{"compound": "wurtzite ZnO", "space_group": "P63mc", "system": "Se on O's site, in its lowest form at each charge", "method": "HSE06", "remark": "it may have changed its form; not checked against measurements", "defect level E(+1/0) − E_v in the most stable orientation, uniaxially stressed along [100] to -1% strain [eV]": 0.320}